With a mean-field microkinetic model on rev-vdW-DF2 (worse than guessing on published processes), we obtain for thermal ALD of TiSi2 on Si-terminated C54-TiSi2(111) from TiF4, then SiH2Cl2 (doses: 10 Pa for 2 s then 100 Pa for 10 s, with 5 s purges) (remark: this model missed its lab check; some by-products' volatility is assumed; saturation is unsure, as dense layers rebuild the surface; no growth of TiSi2; that may be false, as this functional puts deposition too far uphill) a net growth per cycle of silicon at a deposition temperature of 100 °C of 0.011 atoms/nm² and a net growth per cycle of titanium at a deposition temperature of 100 °C of 0.0057 atoms/nm².